Calculated properties

Calculations on orthorhombic BiLiSeTe (Pmn2_1) (+3% [001] uniaxial strain, lateral dimensions fixed) with GLLB-SC yield a directionally averaged hole effective mass (harmonic mean) of 0.816 mₑ. With PBE+U, we obtain for orthorhombic MnTl5F9 (Pmc2_1) a V/N of 20.2 Å³/atom. With DFT-PBEsol, we obtain for monoclinic ordered GaP0.75Sb0.25 (Cm) an enthalpy of formation of -0.29 eV per atom. Calculations on tetragonal AlCu3Pd3Fe (P-4m2) with EAM (force field) yield a bulk modulus B of 138 GPa. With DFT (LDA), we obtain for tetragonal ordered Sc0.25Ga0.25Al0.5N (P-42m) an effective mass of electrons of 0.90 mₑ. Calculations on Ta2NbN3 (Pmm2) (+3% uniaxial strain along [010]) with DFT-PBEsol yield a D(E) averaged from about 0.4 eV below to about 0.4 eV above EF of 0.123 states/eV per atom, a strain energy per atom of 13.03 meV per atom and a uniaxial tensile stress (negative in compression) of 12.52 GPa. With DFT-PBEsol, we obtain for trigonal ordered Hg0.5Zn0.5S (P3m1) (under biaxial strain of -1.2% in the (0001) plane) an out-of-plane strain ε⊥ for the (0001) orientation of 0.900 %. With DFT-PBEsol, we obtain for rhombohedral ordered Ga0.5Al0.5As0.5Sb0.5 (R3m) (+2% biaxial strain in (10-10), no Poisson relaxation) a strain energy per atom of 8.830 meV per atom and an average in-plane stress (tensile positive) of 2.725 GPa. Calculations on rhombohedral ordered Hf0.5Ti0.5O2 (R-3m) with DFT-PBE yield an effective mass of electrons of 1.06 mₑ. Calculations on spinel ZnGa2O4 (Fd-3m) with DFT-PBEsol yield a V/N of 10.4 Å³/atom. Calculations on cubic ordered NiAl0.75In0.25 (Im-3m) with DFT-PBEsol yield a Voigt-Reuss-Hill Poisson ratio ν_VRH of 0.321, a longitudinal sound velocity vl (polycrystalline) of 5.971 km/s, an isotropic aggregate VS of 3.063 km/s and a θD from the mean sound velocity of 438.8 K. With DFT-PBEsol, we obtain for KLaNbRuO6 (F-43m) a volumetric mass density of 6.339 g/cm³, an avg. NN distance rNN of 2.131 Å, a unit-cell edge length a of 7.886 Å and a mean bond length between the Nb site and its 6 nearest neighbours of 1.966 Å. With DFT-PBEsol, we obtain for PbCsI2Br perovskite (P4/mmm) an enthalpy of formation of -1.24 eV per atom. In the lab, CdSnO3 (perovskite structure, Pnma) shows a longitudinal speed of sound of 6.33 km/s (polycrystal) and a transverse speed of sound of 3.38 km/s (polycrystal). With DFT-r2SCAN, we obtain for rhombohedral cadmium metastannate (R32) an elastic tensor component C33 of 221.1 GPa, an elastic tensor component C44 of 53.94 GPa, a Voigt-Reuss-Hill Poisson ratio ν_VRH of 0.350, a longitudinal sound velocity vl (polycrystalline) of 5.692 km/s, an isotropic aggregate VS of 2.733 km/s and a θD from the mean sound velocity of 390.2 K. Calculations on GaAlN2 (P3m1) (P3m1 order with 12% unlike pairs) with PET-MAD-S 1.6 (machine-learned potential) yield a V/N of 10.9 Å³/atom. With r2SCAN+rVV10, we obtain for trigonal ordered GeS0.5Se1.5 (P3m1) a D(E) averaged from about 0.2 eV below to about 0.2 eV above EF of 0.138 states/eV per atom.